Calculated properties

Compound & Space group & System & Method & Remark & Result \\
\hline
Fe3 Ga2 & R-3m, no. 166 & - & PBEsol & - & formation enthalpy -0.14 eV/atom \\
Pt2 Sn1 Sr2(010) surface & C2/c, no. 15 & 8.9-Å-thick slab & rev-vdW-DF2 & doubtful: it includes the strain energy of another functional's geometry & γ$_{surf}$ 1.10 J/m² \\
Ag1 Sc1 Te2 & R3m, no. 160 & Vac$_{Sc}$ (q = 0), 28-atom supercell, elemental reference states & SevenNet-0 (machine-learned potential) & - & formation energy 3.83 eV \\
S2 Sc4 Se1 & R-3m, no. 166 & Vac$_{Sc}$ (q = 0) (3-fold site), 28-atom simulation cell & PBEsol & - & D(E) averaged from about 0.4 eV below to about 0.4 eV above E$_{F}$ 0.649 states/eV per atom \\